Calculated properties

PBE predicts that a neutral La self-interstitial (La_i) in In1 La6 Mg1 (Cm, monoclinic) (24-atom cell) has an electronic DOS in a window of about ±0.4 eV centered on the Fermi energy of 1.327 states/eV per atom. PBE gives ordered Pb2Sn0.25Si0.25Ge0.5 (I4/mmm, tetragonal) an electronic DOS in a window of about ±0.4 eV centered on the Fermi energy of 0.404 states/eV per atom and an energy of mixing ΔE_mix (reference states: Pb4SiGe and Pb4SnGe, both in space group P4/mmm) of 0.472 meV per atom. SCAN gives Cl substituting for Se in ThGeSe (I4/mmm) (25% Cl) an electronic DOS in a window of about ±0.4 eV centered on the Fermi energy of 0.261 states/eV per atom. TPSS gives a Co atom occupying a Mn lattice site (CoMn) in Fe3 Mn1 (Cmmm, orthorhombic) (25% Co) (remark: doubtful) an electronic DOS in a window of about ±0.4 eV centered on the Fermi energy of 0.939 states/eV per atom, a DOS spin polarization near E_F of 19.88 %, a net spin magnetisation per cell of 31.56 Bohr magnetons and a max. atomic spin moment m_s of 2.349 Bohr magnetons. LDA gives Nb1 S8 W3 (Pm, monoclinic) an electronic DOS in a window of about ±0.4 eV centered on the Fermi energy of 0.400 states/eV per atom. rev-vdW-DF2 predicts that a N1 W1(10-10) slab (P6_3mc, hexagonal) (10.1 Å film) has an electronic DOS in a window of about ±0.4 eV centered on the Fermi energy of 0.610 states/eV per atom. vdW-DF gives neutral Se on the S site (SeS) (site 1 of 3) in Nb1 S3 Se1 W1 (P3m1, trigonal) (24-atom cell) (remark: doubtful) an electronic DOS in a window of about ±0.4 eV centered on the Fermi energy of 0.388 states/eV per atom. WC predicts that neutral Co on the vanadium site (Co_V) in Co2 Mo1 Si2 V1 (P-4m2, tetragonal) (24-atom cell) (remark: doubtful) has an electronic DOS in a window of about ±0.4 eV centered on the Fermi energy of 0.491 states/eV per atom and a DOS spin polarization near E_F of -32.64 %.